Computed values

LAK on r2SCAN geometries run on InGaZnO4 (amorphous, quench rate = 3 K/ps), In atom (bonded to 5 O; to 4 O without the defect; 2.88 Å from the defect) at interstitial H (charge -1; as H on metal; nearest metals In at 1.8 Å, Ga at 2.7 Å, Zn at 2.9 Å, Ga at 2.9 Å and In at 2.9 Å) (remark: such values missed their lab check, which had only other elements; a learned potential made the glass; usually not the lowest form at this charge; includes a lasting rearrangement of the glass) finished: quadrupole coupling C_Q of ¹¹⁵In = -323 MHz